We ran DFT-LDA on Rb2PbO3 [Cmc21] and found that its calculated lowest direct band-gap energy E_dir is 1.347 eV.

When K2Ca2BiAs [P4mm] (biaxial ε∥ = -0.75%, (001) plane) is calculated with DFT (PBEsol) (remark: without LO-TO splitting), the ω_max(Γ) is 210 cm⁻¹.